Simulation summary

ordered Zr0.5Hf0.5Ru (P4/mmm, #123); HSE06; density of states N(E) averaged over approximately E_F ± 0.2 eV 0.140 states/eV per atom
Rb2PdAgF6 (Fm-3m); BLYP (remark: doubtful: a missing or small moment may come from starting with too little spin, or none); density of states N(E) averaged over approximately E_F ± 0.2 eV 0.386 states/eV per atom
D019 Ti3In (P63/mmc); AM05; density of states N(E) averaged over approximately E_F ± 0.2 eV 0.994 states/eV per atom
La2Al2Se (R-3m, #166); mBEEF; density of states N(E) averaged over approximately E_F ± 0.2 eV 0.417 states/eV per atom